DFT results

PBE gives Ti2Sn3O10 (Cmmm) (+4.5% shear, axes [001] and [010]) a m_h* (harmonic average over directions) of 1.759 m0, a strain-induced change in total energy of 6.497 meV atom⁻¹ and a shear component of the stress tensor of 3.946 GPa.
PBEsol predicts that Ni4SiTi3 (Pm) has a mean radius of the first coordination shell around the titanium site of 2.527 angstrom.
PBE gives In5GaP6 (P31m) a V/N of 25.4 Å³ per atom.
PBE gives Nb2MoGe2Si4 (Cm) a ρ of 6.640 g/cm³, an average nearest-neighbor distance of 2.674 angstrom, a cell length a of 12.90 angstrom, a b lattice parameter of 3.298 angstrom, a lattice constant c of 8.233 angstrom and a ∠(a, c) of the conventional cell of 129.6 °.
LAK predicts that AlCu (Pm-3m) (on the lattice of TiCu) has a density of states N(E) averaged over approximately E_F ± 0.2 eV of 0.363 states/eV per atom and an average v_F of 9.182 10⁵ m/s.
HSE06 gives Sb2TeSe (P3m1) (on the lattice of Bi2TeSe) (remark: doubtful: the gap is so narrow that the bands may be crossed or inverted) a calculated band gap of 0.09 eV.
PBEsol predicts that Mg2HgSeTe2 (I-4m2) (under biaxial strain of +3.6% in the (001) plane) (remark: without LO-TO splitting) has a maximum zone-center phonon frequency (no LO-TO splitting) of 251 cm-1.
As measured, VO2 (P42/mnm) has a formation enthalpy of -713 kJ/mol (tetragonal). LDA gives rutile vanadium dioxide (P4_2/mnm) a formation energy per atom of -2.77 eV per atom.
As measured, Fe3Al (Fm-3m) at ambient pressure has a saturation moment per atom of 1.3 μB. LDA predicts that Fe3Al (Fm-3m) (at 12 GPa) has a net magnetization of 1.16 μB per atom.
PET-OMat-S (machine-learned potential) predicts that Sn4CSi3 (Pmm2) has a softest optical mode frequency at q = 0 (negative if unstable) of 38.23 cm-1.
PBE predicts that PtV2P2Br2 (C2/m) has a cell length a of 12.70 angstrom, a b lattice parameter of 3.474 angstrom, a lattice constant c of 6.240 angstrom, a ρ of 6.465 g/cm³, an average nearest-neighbor distance of 2.412 angstrom and a ∠(a, c) of the conventional cell of 104.5 °.
PBEsol gives cubic perovskite lead zirconate a formation energy per atom of -2.48 eV per atom.
r2SCAN gives Pb2MnFeO6 (P4/mmm) a density of states N(E) averaged over approximately E_F ± 0.2 eV of 0.252 states/eV per atom, a spin polarisation near the Fermi level of 77.44 % and a largest local magnetic moment (spin contribution) of 3.380 μ_B.
rev-vdW-DF2 predicts that Ru3HgC (Pm-3m) (-1% uniaxial strain along [110]) has a density of states N(E) averaged over approximately E_F ± 0.2 eV of 1.353 states/eV per atom.
PBE predicts that Sr2SnMnO6 (P4/mmm) (remark: not the ground state) has a V/N of 12.7 Å³ per atom.
Experimentally, ZnO (P63mc) has a band gap of 3.3 eV (298 K). PBE predicts that ZnO (zinc oxide) (P4_2/mnm) has a calculated smallest direct gap of 0.751 eV.